1. Rb3Sc3Te4Se2 [C2/m]: HSE06 (remark: doubtful: it includes the strain energy of another functional's geometry) formation energy referenced to the R-3m phases of RbScTe2 and RbScSe2 13.47 meV per atom
2. VP2 [C2/m]: LDA theoretical energy band gap 0.0 eV
3. CaGe4O9 [C2]: rigid-ion Morse (force field) volume 13 Å³ per atom
4. PbZn3S2Se2 [Cmm2]: OFR2 volume 23 Å³ per atom
5. TaFeNi2 [I4/mmm]: PBEsol volume 12 Å³ per atom
6. MgAs2 [I4122], +1.8% shear strain between [110] and [001]: PBEsol lowest zone-centre optic mode frequency (negative when imaginary) 73.43 cm⁻¹, average lattice thermal conductivity at room temperature 4.034 W/(m·K), κ_L (⊥ c, 300 K) 3.372 W/(m·K), κ_L along the c axis at room temperature 5.359 W/(m·K), isotopically pure lattice thermal conductivity κ_pure at room temperature, averaged over x, y and z 4.057 W/(m·K)
7. Fe3GaZn2 [P6/mmm]: BEEF-vdW (remark: not the ground state) DOS near E_F (about ±0.4 eV) 1.035 states/eV per atom, largest single-site spin moment (m_max) 2.249 Bohr magnetons
8. CaPt2B2C [I4/mmm]: r2SCAN resistivity ρ at 300 K 17 uOhm cm
9. WAl3 [Pm-3m], at the lattice parameters of TiAl3: r2SCAN+SOC DOS near E_F (about ±0.2 eV) 0.765 states/eV per atom, mean carrier speed at the Fermi energy 3.762 10⁵ m/s
10. La4Hf [R-3m], at 2 GPa: optB88-vdW volume 32 Å³ per atom
11. Mg5STe4 [Imm2]: MS2 theoretical lowest direct bandgap 2.657 eV
12. SrRh2P2 [I4/mmm]: PBEsol bulk elastic modulus 96 GPa